Calculations on one impact of a neutral 6.8 eV Xe atom on clean (111)-oriented platinum surface (incident angle 30° (0° = normal), undeflected path 0.83 Å from one Pt and 1.94 Å from a second, both in the top layer, sample at 0 K, depths referenced to the topmost host atom, negative outward) with r2SCAN molecular dynamics (remark: one trajectory, not a mean) yield a depth of the projectile (at 1.3 fs) of -4.28 Å, a depth of the projectile (at 24 fs) of -3.65 Å, a depth of the projectile (at 44.4 fs) of -3.08 Å, a depth of the projectile (at 65.1 fs) of -2.52 Å, a depth of the projectile (at 87.2 fs) of -1.99 Å and a depth of the projectile (at 103.4 fs) of -1.76 Å.